Ba3Sc2S6 (No. 69), strontium-on-barium substitution (Sr_Ba) (13-fold site), 1 out of 9
functional: DFT-PBEsol
lattice constant a: 6.907 Å
lattice constant b: 6.915 Å
lattice constant c: 24.54 Å
mean distance from the doped site to its 13 nearest neighbours: 3.500 Å
change in volume per atom: -0.661 %

titanium disulfide (No. 164), sheet, 4L
functional: DFT-r2SCAN
density of states within about 0.2 eV of the Fermi level: 0.085 states/eV per atom

ordered Cs0.5K1.5AgBi (No. 6)
functional: PBE+D3(BJ)
energy of formation: -0.3 eV per atom

AuPdSn2 (No. 164), (11-20) surface, 4.2-Å-thick slab
functional: DFT (LDA)
density of states within about 0.2 eV of the Fermi level: 0.409 states/eV per atom

rhodium germanide, (100) film, thickness: approx. 9 Å
functional: WC
density of states within about 0.2 eV of the Fermi level: 0.671 states/eV per atom

MnCo2 (No. 164), (0001) surface, 17.8-Å-thick slab
functional: DFT-r2SCAN
remark: doubtful
calculated band gap: 0.0 eV

Sn2GeSSe5, indium-on-tin substitution (In_Sn) (next to 2 S and 4 Se) in a sheet, 16.7% In-doped
functional: revPBE+D3(BJ)
remark: doubtful
net spin moment of the cell: 1 μB

TiAsCl (No. 156)
functional: PBE+D3(BJ)
volume: 20 Å³ per atom